Computed values

lithium trifluoroberyllate (C2221, No. 20) by DFT-PBE → magnetization M 0.00 μ_B/atom
neodymium nickel platinum oxide (Nd2NiPtO6) (P21/c, No. 14) by a test of r²SCAN+U's magnetic order (no splitting calculated) → HSE06-calculated average altermagnetic (AM) splitting of opposite-spin bands 0.000 eV
La2Hg3Ga intermetallic (P6/mmm, No. 191) by DFT-r2SCAN → cell volume per atom 26.0 Å³ per atom
CsCuAu2Te2 (Cccm) by DFT-r2SCAN → enthalpy of formation -0.41 eV per atom
samarium gold oxide (Sm3AuO6) (P-1, No. 2) by DFT-r2SCAN → enthalpy of formation -2.92 eV per atom
Bi2Si2O7 (P-1), no spin by DFT-PBE → cell volume per atom 14.2 Å³ per atom
rubidium nickel aluminum oxide (RbNi3AlO8) (Cm, No. 8) by r²SCAN+rVV10 → cell volume per atom 9.9 Å³ per atom
HPO3 (C2221, No. 20) by r²SCAN+D4 → theoretical band gap 7.00 eV